Crystal, Case, Method, Remark, Result
step HI* + O* → OH* + I* on Ru(0001) with a preadsorbed O coverage of 11.8 nm⁻², periodic surface cell of 1.02 square nanometres, r²SCAN+rVV10//rev-vdW-DF2, not checked against measurements, ΔEr (each adsorbed species calculated separately) -1.33 eV
non-crystalline SiO2 with 4.1 surface OH groups per square nanometer, "reaction O-[C3H9Si]* + MoCp2H2 → O-MoH(C5H5)2* + [C3H9Si]H (MoCp2H2 = bis(cyclopentadienyl)dihydridomolybdenum) at a full inhibitor layer of (dimethylamino)trimethylsilane (bound by SiMe3(NMe2) + H* → SiC3H9* + C2H7N; 2.8 per nm²), 1.45 nm² periodic slab model", ωB97M-V//r²SCAN+rVV10, not checked against measurements; one patch of a glass that a learned potential made; the slab has a lower form, energy of the adsorbed products relative to the separated reactants 1.14 eV; ΔE_rxn (separated reactants → separated products) 0.78 eV
cyclo[C(CC)CCCHCHCH]* → CCHCHCHC(C)CC* on Mo(321), -, r²SCAN+rVV10//rev-vdW-DF2, not checked against measurements, ΔEr (each adsorbed species calculated separately) 0.03 eV
Cu(CH3)* + H* -> Cu* + CH4* on copper(111), -, optB88-vdW//rev-vdW-DF2, this method puts whole depositions too far uphill, ΔEr (each adsorbed species calculated separately) -0.64 eV